{"formula": "V_O in amorphous In-Zn-O (In:Zn = 1:1 at. ratio)", "xc": "DD-PBE0", "remark": "a learned potential made the glass; not checked against measurements", "σEm,LR over samples, from the deepest site, q = +2 [eV]": 0.13}
{"formula": "oxygen vacancy (V_O) in a-In2O3", "xc": "HISS", "remark": "a learned potential made the glass; not checked against measurements; some of HISS's saddles weren't converged", "σEm,LR over samples, from the deepest site, q = +2 [eV]": 0.20}